DFT results

Compound  Symmetry  Case  Theory  Remark  N(E) within ~0.2 eV of E_F [states/eV per atom]
GeSiC  No. 44  +2% biaxial strain in the (001) plane, other dimensions held  RPBE  -  0.041
anti-ThCr2Si2-type BiEr2O2  No. 139  at 12 GPa  rSCAN  doubtful  1.996